Computed values

reaction Ni(CH2CHCH2)(Cp)* → Ni(CH2CHCH2)* + (Cp)* on Si-terminated NiSi2(111) precovered with 7.8 Cl per nm², in-plane cell area 1.15 nm²; harmonic transition-state theory on RPBE//rev-vdW-DF2 (remark: the surface itself rearranges; the layer rearranges into a higher form than its reference, and a lower one may exist; DFT didn't follow the whole path; may be too fast, as any rise to the separated fragments isn't counted); log10 k_f(200 °C) in s⁻¹ -33.5; log10 k_f(300 °C) in s⁻¹ -25.6; log10 k_f(400 °C) in s⁻¹ -20.0; log10(reaction probability per collision from the gas) at 300 °C, site blocking by the layer ignored -42.9
amorphous Ga-Zn-O with Ga:Zn = 5:1, Ga atom (bonded to 4 O; 2.53 Å from the defect) at interstitial H (charge +1; as a hydroxyl; nearest metals Ga at 2.4 Å, Ga at 2.4 Å, Ga at 2.4 Å, Ga at 2.5 Å and Ga at 2.9 Å); HSE06 on r2SCAN geometries (remark: such values missed their lab check; a learned potential made the glass); ⁷¹Ga quadrupole coupling C_Q (eQV_zz/h) -8.7 MHz
O vacancy close to the o-HfO2(100)/a-SiO2 heterointerface, depth 1.8 Å in o-HfO2 (from interface 2), 3-fold Hf-coordinated site; HISS (remark: one site in one model; a metastable level in HSE06; not converged with the cell's size; the same calculation in HSE06 missed its lab check); position of the 0/-1 level above the valence-band top of orthorhombic HfO2 5.99 eV; position of the -1/-2 level above the valence-band top of orthorhombic HfO2 5.86 eV
solid phase of OsF6, molecular solid crystallizing in Pnma with 4 formula units in the primitive cell; rev-vdW-DF2 (remark: this method missed its lab check on differences between like compounds; the crystal's electronic state is unsure; a free molecule's electronic state is unsure; this functional's sublimation energies depend on the pseudopotentials); static energy of sublimation ΔE_sub, phonons and molecular vibrations excluded 47.2 kJ/mol; enthalpy of sublimation at 298 K 41.4 kJ/mol; static sublimation energy without molecular relaxation 47.2 kJ/mol; molecular relaxation energy (gas-phase minimum minus isolated molecule at its crystal geometry) 0.0 kJ/mol
wurtzite GaN, Mn(Ga)-Be(i) associate, charge +1, spin 5/2, about Cs symmetry, nucleus: Ga with 4 N at 1.90 to 1.96 Å, 3.0 Å from the atom with the most spin, mean of 2 alike; HSE; e²qQ/h for ⁶⁹Ga 9.34 MHz; quadrupolar asymmetry parameter η_Q 0.55; ∫(ρ↑ − ρ↓) dV over the atom's Voronoi cell 0.013 electrons; s-orbital spin population in the atom's PAW sphere 0.002 electrons; site-projected net spin of p character (PAW sphere) 0.003 electrons; atomic d spin population ρ_d (PAW sphere) 0.004 electrons
h-BN, B(N)-H(i) associate, at the measured lattice, charge 0, spin 1/2, about Cs symmetry, nucleus: B with 1 H at 1.24 Å and 3 B at 1.59 to 1.69 Å, part of the defect and with the most spin; HSE (remark: in a test radical the isotropic part was over 25% off the all-electron value); ¹¹B isotropic HFCC 37.1 MHz; ¹¹B anisotropic hyperfine constant b (A∥ = a + 2b) 32.6 MHz
rhombohedral Bi2Se3, point defect Au(i); r2SCAN+rVV10 with HSE06 band edges (remark: a lower state may be missing; a further charge may be stable; this method missed its lab check); highest stable defect charge state 1 e; minimum stable charge state 0.00 e
Hf0.75Zr0.25O2 in the tetragonal P42/nmc phase with 6.25% titanium substitution on the cation sublattice, unstressed, disorder represented by a single Hf23Zr7Ti2O64 quasirandom cell; r2SCAN+rVV10 (remark: not checked against measurements; the tetragonal cell is distorted, and is tetragonal only on average; the cell is held, and may deform if free); tr(ε_∞)/3 4.90
P42/nmc-phase ZrO2 whose cation sites are 12.5% Y and whose O sites are 3.12% vacant, the vacancies compensating the dopant, on a (001) polar-phase template at 0% epitaxial strain, in its own energetically favored orientation, one Zr28Y4O62 quasirandom configuration; GGA-PBEsol (remark: not checked against measurements; the tetragonal cell is distorted, and is tetragonal only on average); short lattice constant of the pseudocubic cell 5.090 angstrom; pseudocubic lattice parameter b_pc, with a_pc ≤ b_pc ≤ c_pc 5.105 angstrom; longest edge of the pseudocubic cell 5.268 angstrom
hydroxylated m-ZrO2(-111) at a bridging OH coverage of 4.5 nm⁻², C atom (bonded to 3 H and C; one of 2 alike) of intact adsorbed ZnEt2, at a coverage of 0.75/nm²; r2SCAN on r2SCAN+rVV10 geometries (remark: a bond of the surface opens); C Bader charge (ground state) 0.09 e; final-state Bader charge of C, including the core-hole charge -1.06 e; adsorbate Bader electron gain in the core-hole state (overstates charge transfer) 0.11; max–min spread in initial-state C 1s chemical shifts among like atoms 0.22 eV
amorphous Ga-Zn-O with Ga:Zn = 2:1, Zn atom (bonded to 4 O; 2.59 Å from the defect) at an O vacancy holding one H (charge +1; as H on metal; the missing O was bonded to 2 Ga and 2 Zn; nearest metals Ga at 1.7 Å, Ga at 2.2 Å, Zn at 2.5 Å, Zn at 2.5 Å and Zn at 2.9 Å); LAK on r2SCAN geometries (remark: such values missed their lab check; a learned potential made the glass); ⁶⁷Zn quadrupolar coupling constant C_Q 25.8 MHz
hydroxylated (-111) surface of monoclinic HfO2 (2.3 terminal OH/nm², 2.3 bridging OH/nm², 2.3 H2O/nm²), N atom (in C6H18N3Zr; bonded to 2 C and Zr; one of 2 alike) of the adsorbed product of the step O-H* + Zr(NMe2)4 → O-Zr(NMe2)3* + HNMe2, at a coverage of 0.76/nm²; HSE06 ΔSCF on r2SCAN+rVV10 geometries (remark: not checked against measurements; the product may have lower forms); N 1s binding energy shift with respect to N bound to 2 C and one Zr in gas-phase TDMAZr -0.31 eV